Computed values

| Crystal | Space group | System | Functional | Remark | Top optical phonon [cm-1] |
|---|---|---|---|---|---|
| AgInCl4 | No. 82 | - | DFT-HSE06 | doubtful: it relaxed to a cell whose proportions differ from the given one's by over 8%; without LO-TO splitting | 317 |
| Nb3W2Mo | P2/m | +0.75% uniaxial strain along [001] | PET-OMat-S (machine-learned potential) | without LO-TO splitting | 231 |